Simulation summary

| Crystal | Case | Theory | Remark | Result |
|---|---|---|---|---|
| α-cristobalite SiO2(101) with 4.9 single silanols per nm² | reaction O-Co(iPr-amd)* + H2O + H2O → O-Co(OH)* + HiPr-amd + H2O (co-reactant's ligand exchange; following O-H* + Co(iPr-amd)2 → O-Co(iPr-amd)* + HiPr-amd; the grafted Co is bonded to one O and one OH of the surface; iPr-amd = N,N'-diisopropylacetamidinato), 1.63 nm² cell | HSE06-D3(BJ)//r2SCAN+rVV10 | not checked against measurements; the reference surface isn't in its lowest form; the reference surface relaxed to a lower form | energy of co-adsorbing both molecules ahead of reaction (negative when bound) -1.27 eV; E_rxn (separated products vs. separated reactants) 1.05 eV; reaction energy to the adsorbed product state, referenced to the separated reactants, before desorption -1.30 eV; combined desorption energy of both gas-phase products 2.35 eV |
| a-Si₂N₂O with coverages of 1.7 nm⁻² for NH₂, 3.4 nm⁻² for OH and 3.4 nm⁻² for NH | etch step (*N)(*O)2Si(OH) + H2O(g) + H2O(g) → (*N)(*O)Si(OH)2 + *OH + H2O(g) (H2O breaking the Si-O back bond, with a second H2O as the proton's relay), Si site with initial Si-O bond lengths of 1.62, 1.63 and 1.63 Å and Si-N of 1.71 Å, cleavage of the 1.63 Å bond, 1.18 nm² surface cell | RPBE//r2SCAN+rVV10 | not checked against measurements; one patch of a glass that a learned potential made; one site of one small amorphous model; the surface is metastable, as it has a lower form | simultaneous adsorption energy of both reactant molecules (below zero when bound) -0.52 eV; E(separated products) − E(separated reactants) at the best site found 0.23 eV |
| β-Si₃N₄(0001) with 6.0 surface NH₂ and 6.0 surface NH species per square nanometre | reaction N-WCl4* + NH3 + NH3 → N-WCl3(NH2)* + NH3·HCl (co-reactant's ligand exchange; following N-H* + WCl5 → N-WCl4* + HCl; the grafted W is bonded to one N of the surface; one surface proton has also moved), periodic surface cell, 1.50 nm² | HSE06-D3(BJ)//r2SCAN+rVV10 | not checked against measurements | energy of co-adsorbing both molecules ahead of reaction (negative when bound) -1.31 eV; reaction energy to the adsorbed product state, referenced to the separated reactants, before desorption -0.64 eV |